First-principles data

1. NaV₄O₈ (P1̄), element: Na: r2SCAN+U mean binding energy of the Na 2.86 eV, mean voltage for removing all the Na 2.86 V, swelling with the Na, against the emptied crystal 0.4 %, energy above rivals with all the Na removed 54 meV per atom, largest strain on taking out all its Na 1.7 %
2. NaCuO (I4/mmm), element: Na: r2SCAN mean binding energy of the Na 3.31 eV, mean voltage for removing all the Na 3.31 V, swelling with the Na, against the emptied crystal 58.2 %, energy above rivals with all the Na removed 757 meV per atom, energy above rivals once emptied of Na 757 meV per atom
3. NaV(SO₄)F₂ (P2₁/c), element: Na: r2SCAN+U mean binding energy of the Na 4.79 eV, mean voltage for removing all the Na 4.79 V, swelling with the Na, against the emptied crystal 7.8 %, energy above rivals with all the Na removed 64 meV per atom